First-principles data

When La2CuSn6 in Amm2 is calculated with r2SCAN meta-GGA, the ΔH$_f$ is -0.53 eV per atom.